DFT results

Crystal; Theory; Remark; Energy of substitutional N relative to the lowest-energy N configuration there [eV]; Interstitial nitrogen energy relative to the most stable nitrogen state there [eV]
boundary diffusion of N in fcc Ir along the Σ11 (113)[1-10] symmetric tilt boundary; r²SCAN; this method missed its lab check; 0.80; 0.00